{"formula": "In2Al2SbAs3", "sg": "Cmmm", "xc": "PBEsol", "density of states within about 0.2 eV of the Fermi energy [states/eV per atom]": 0.473}
{"formula": "Y2Ag2MgGa2", "sg": "P-1", "case": "P-1-ordered", "xc": "HSE03+SOC", "density of states within about 0.4 eV of the Fermi energy [states/eV per atom]": 0.471}
{"formula": "IrNiP", "sg": "P4/nmm", "xc": "PBEsol", "remark": "without LO-TO splitting", "highest-frequency Γ mode without LO–TO splitting [1/cm]": 507}
{"formula": "AgScPt2Ga2", "sg": "P-3m1", "xc": "PET-MAD-S 1.6 (machine-learned potential)", "formation energy from the elements [eV per atom]": -0.77}